Computed values

At the vdW-DF-C09 level, Fe2PtNi9 (P4/mmm) (+1% biaxial strain in the (001) plane) shows a magnetic moment of 0.93 μB per atom.

According to DFT (PBE), VFe4C2Si (I4/mcm) has a magnetic moment of 0.35 μB per atom.

According to DFT (PBE), hafnium zirconium chromium nitride (HfZrCrN3) (P3m1) has a magnetic moment of 0.00 μB per atom.

At the DFT (LDA) level, copper nickel titanium sulfide (Cu2NiTi3S8) (R-3m) ((0001)-plane biaxial strain: +0.8%) shows a magnetic moment of 0.00 μB per atom.

At the vdW-DF2 level, MnCoPtNi intermetallic (Pmmm) ((001)-plane biaxial strain: +4.5%) shows a magnetic moment of 1.63 μB per atom.

At the PBE+U level, V6Mo2FeO18 (C2) shows a magnetic moment of 0.44 μB per atom.

At the DFT (PBEsol) level, TiMo2NbCo8 intermetallic (P3m1) (remark: doubtful) shows a magnetic moment of 0.09 μB per atom.

At the DFT (PBEsol) level, a two-dimensional structure of hafnium vanadium selenide (HfVSe4) (uniaxial Δa/a0 = -0.5%, with a the shortest lattice vector) shows a magnetic moment of 0.19 μB per atom.

According to revPBE, CdMnS2 (R3m) (remark: not the ground state) has a magnetic moment of 1.25 μB per atom.

At the DFT (LDA) level, MoVS2Se2 (P-6m2) ((0001)-plane biaxial strain: +2.4%) shows a magnetic moment of 0.11 μB per atom.

At the BLYP level, NbMoCo6 intermetallic (P-6m2) shows a magnetic moment of 0.20 μB per atom.

According to WC, MgFe2O4 (I41/amd) (-0.8% uniaxial strain along [100]) has a magnetic moment of 0.00 μB per atom. In the lab, unstrained MgFe2O4 (spinel, Fd-3m) shows a saturation moment per atom of 0.157 μB (0 K).

At the DFT (r2SCAN) level, Fe4GeSi3 (R3) shows a magnetic moment of 0.56 μB per atom.

At the optB86b-vdW level, Mn3Al intermetallic (I4/mmm) ((001)-plane biaxial strain: -1%) shows a magnetic moment of 0.37 μB per atom.

According to DFT (LDA), barium ruthenium niobium oxide (Ba2RuNbO6) (P4/mmm) (+1% strain applied along the [110] axis) has a magnetic moment of 0.06 μB per atom.

At the DFT (r2SCAN) level, PbMnAs2 (R3m) (at 4 GPa) shows a magnetic moment of 1.00 μB per atom.

According to DFT (r2SCAN), SrFeAlO4 (C2) has a magnetic moment of 0.00 μB per atom.

At the DFT (PBEsol) level, Fe3Co2Pt intermetallic (P4/mmm) ((001)-plane biaxial strain: -0.75%) shows a magnetic moment of 1.92 μB per atom.

At the DFT (r2SCAN) level, cadmium chromium aluminum oxide (CdCr2Al2O7) (C2/c) shows a magnetic moment of 0.50 μB per atom.

According to RPBE, MnGa4 (Im-3m) has a magnetic moment of 0.00 μB per atom.

According to DFT (LDA), Fe6PtNi (P4/mmm) has a magnetic moment of 2.11 μB per atom.

At the DFT (PBE) level, lead iron niobium oxide (Pb2FeNbO6) (Amm2) shows a magnetic moment of 0.43 μB per atom.

According to PW91, Ba2LaRuO6 (R-3) (remark: not the ground state) has a magnetic moment of 0.30 μB per atom.

At the DFT (r2SCAN) level, calcium cobalt vanadium oxide (Ca7Co2VO12) (R32) shows a magnetic moment of 0.04 μB per atom.